Computed values

With harmonic transition-state theory on rev-vdW-DF2, we obtain for the reaction Ru(CO)5* + O* → Ru(CO)4* + CO2* on Ru(0001) precovered with 5.0 O per nm² (1.59 nm² cell) (remark: this method missed its lab check on clean surfaces' barriers; a ligand is bound by another atom than usual; an adsorbed state may be short-lived; the barrier may be far too high, as the path may not begin at the reactant's lowest pose; may be too fast, as any rise to the separated fragments isn't counted) a log₁₀(k_1/s⁻¹), forward step, per site with θ = 1 for each adsorbed reactant, T = 200 °C of -11.3, a log₁₀(k_1/s⁻¹), forward step, per site with θ = 1 for each adsorbed reactant, T = 300 °C of -6.9 and a log₁₀(k_1/s⁻¹), forward step, per site with θ = 1 for each adsorbed reactant, T = 400 °C of -3.8.

With harmonic transition-state theory on r2SCAN+rVV10//rev-vdW-DF2, we obtain for the reaction Ir(cyclo[CCHCHCHCH])(cod)* → Ir(cod)* + cyclo[CCHCHCHCH]* on Ir(211) (cod: 1,5-cyclooctadiene) (remark: the same calculation in rev-vdW-DF2 missed its lab check on barriers; an adsorbate's ring lies on the surface, and has nearly left its metal; no saddle, and the path may rise further) a lg(k_fwd/s⁻¹) at 200 °C of 7.7, a lg(k_fwd/s⁻¹) at 300 °C of 8.6 and a lg(k_fwd/s⁻¹) at 400 °C of 9.2.